DFT results

Crystal  Space group  System  Theory  Remark  Substitution energy E_sub [eV]
M'-type GdO4Ta  -  lutetium replacing gadolinium, 1 of 4 replaced  HSE06 hybrid DFT  -  0.0
Co3FeNi3Pt  R-3m, no. 166  zinc replacing iron, 1 of 4 replaced  MACE-MPA-0 (machine-learned potential)  -  -0.2
kesterite-type Cu2GeS4Zn  -  hafnium replacing copper (site 1 of 2), 1 of 10 replaced  r2SCAN meta-GGA  -  0.5
rhombohedral KNbO3  R3m, no. 160  gallium replacing niobium, 1 of 9 replaced  DFT-LDA  doubtful: it includes the strain energy of another functional's geometry  7.1
InAl9Sb10  P1  Mg substituting for Al (site 9 of 9), 1 in 18  rVV10  doubtful: it includes the strain energy of another functional's geometry  0.2
Ag7Al  Pmmm  Pb substituting for Ag (site 3 of 4), 1 in 28  r2SCAN meta-GGA  doubtful  0.7
2H-MoS2  P63/mmc  Zn substituting for Mo, 1 in 18  r2SCAN+D3(BJ)  -  5.4
Mg6NSi2  Fm-3m, no. 225  tin replacing magnesium, 1 of 48 replaced  AM05  doubtful: it includes the strain energy of another functional's geometry  0.8
TiAu2Cu  P4/mmm  Pt substituting for Au, 1 in 16  HSE06 hybrid DFT  doubtful: the cells may differ in a second way, such as a distortion that only some of them made, so their differences needn't come from the stated change  -0.8
B6K  Pm-3m, no. 221  selenium replacing boron, 1 of 24 replaced  MS2  doubtful: it includes the strain energy of another functional's geometry  0.1
Hg3Te7Zn4  Cm, no. 8  copper replacing zinc (site 4 of 4), 1 of 12 replaced  r2SCAN meta-GGA  -  1.1
Ga6LaSc  P4/mmm, no. 123  germanium replacing gallium (next to 8 Ga, 2 La and 2 Sc), 1 of 24 replaced  r2SCAN meta-GGA  -  0.0
HfN6NbTi4  P4/mmm, no. 123  manganese replacing titanium (site 2 of 2), 1 of 16 replaced  DFT (PBEsol)  -  3.4
RbSn2Br5  Fmmm  Na substituting for Rb, 1 in 4  DFT-LDA  doubtful: it includes the strain energy of another functional's geometry  1.0
BaGa3In4  P4/mmm, no. 123  strontium replacing barium, 1 of 4 replaced  r2SCAN+SOC  -  0.5
LaPtGeSi  P21/m  As substituting for Ge, 1 in 8  PET-OMAD-S (machine-learned potential)  -  -0.3
CuSbTe  P213, no. 198  phosphorus replacing tellurium, 1 of 8 replaced  PET-OMAD-S (machine-learned potential)  -  0.5
Sc8Si3Te4Se  R-3m  Bi substituting for Sc (next to 3 Si and 3 Te), 1 in 16  HSE06 hybrid DFT  -  2.9
Cd6S7Zn  F222, no. 22  gallium replacing cadmium (site 1 of 3), 1 of 12 replaced  DFT (PBEsol)  -  0.8
C15 Cr2Ti  -  antimony replacing titanium, 1 of 8 replaced  DFT (PBEsol)  -  0.5
Rh2RuZr3  P4/mmm, no. 123  palladium replacing ruthenium, 1 of 4 replaced  PET-OMat-S (machine-learned potential)  -  0.2
O8SnTi3  P2, no. 3  arsenic replacing oxygen (site 2 of 4), 1 of 16 replaced  r2SCAN+rVV10  -  8.0
IKO3  R3c, no. 161  rubidium replacing potassium, 1 of 6 replaced  r2SCAN meta-GGA  -  0.0
HfTaV2Ge2  P4mm  Zr substituting for Hf, 1 in 4  HSE06 hybrid DFT  -  -0.2